Simulation summary

formula	symmetry	system	method	result
SrCaPCl	P4/mmm	-	WC	elastic constant C44 22.93 GPa
ScGaZnO4	R3m	-	HSE06	calculated smallest direct gap 4.193 eV
Zr₂NTe	Pmm2	biaxially strained by -1.5% in the (100) plane	PBE	longest distance from Zr to its first shell of neighbours 2.468 Å; strain normal to the (100) plane 0.529 %
SnS₂ (tin disulfide)	-	freestanding sheet	HSE06@PBE	calculated band gap 2.35 eV
KSrCO3F	P-6m2	+2% biaxial strain in the (11-20) plane	PBE	lowest optical phonon at the zone centre (negative if imaginary) 67.08 cm⁻¹; mean electronic relative permittivity 2.282; long-wavelength refractive index (mean over directions) 1.511
V₃WO₈	Cmmm	-	PET-OMat-S (machine-learned potential)	volume 11.0 Å³ per atom
TaCo15Al4	P4/mmm	-	PBE	lattice constant a 3.851 Å; lattice constant c 15.57 Å
C₇Sn	Cm	-	PET-MAD-S 1.6 (machine-learned potential)	volume 10.4 Å³ per atom